DFT results

PBEsol run on TiPSe in Immm, on the lattice of ZrPSe finished: average DOS within approximately ±0.2 eV of the Fermi level = 0.214 states/eV per atom
LDA run on Zr3TiBi2P2 in P3m1 finished: average DOS within approximately ±0.2 eV of the Fermi level = 0.318 states/eV per atom
LDA run on Ru2Pt in I4/mmm finished: average DOS within approximately ±0.2 eV of the Fermi level = 0.890 states/eV per atom, avg. Fermi velocity v_F = 5.357 10⁵ m/s
WC run on CaLiAs in I4/mmm finished: average DOS within approximately ±0.2 eV of the Fermi level = 0.182 states/eV per atom
r²SCAN+D3(BJ) run on β-TiBr3 (remark: doubtful: the k-mesh, or the interpolation on it, may be too coarse) finished: average DOS within approximately ±0.2 eV of the Fermi level = 0.830 states/eV per atom, near-E_F spin polarization = 60.38 %, largest atomic spin magnetic moment = 0.146 μB
HSE12s run on Au3Zn in P-6m2 finished: average DOS within approximately ±0.2 eV of the Fermi level = 0.231 states/eV per atom, avg. Fermi velocity v_F = 12.47 10⁵ m/s
rev-vdW-DF2 run on HfSnS2Te2 in P3m1 finished: average DOS within approximately ±0.2 eV of the Fermi level = 0.298 states/eV per atom
PBEsol run on V2B3 in Cmcm, +2% biaxial strain in the (001) plane, other dimensions held finished: average DOS within approximately ±0.2 eV of the Fermi level = 0.409 states/eV per atom, E_strained − E_unstrained = 14.39 meV atom⁻¹, mean in-plane stress σ_∥ (positive = tensile) = 13.46 GPa
AM05 run on CrGe4 in Im-3m finished: average DOS within approximately ±0.2 eV of the Fermi level = 0.653 states/eV per atom, near-E_F spin polarization = 23.34 %, largest atomic spin magnetic moment = 1.431 μB
r²SCAN run on Heusler MgNi2In finished: average DOS within approximately ±0.2 eV of the Fermi level = 0.589 states/eV per atom, avg. Fermi velocity v_F = 5.760 10⁵ m/s, directionally averaged bare plasma frequency = 6.636 eV, product of resistivity and electron mean free path, averaged over directions = 7.565 10⁻¹⁶ Ω m²
LAK run on GaAl4N2Sb3 in I-4m2 finished: average DOS within approximately ±0.2 eV of the Fermi level = 0.342 states/eV per atom
r²SCAN+SOC run on LaTiIr2Ga in I-4m2 finished: average DOS within approximately ±0.2 eV of the Fermi level = 0.783 states/eV per atom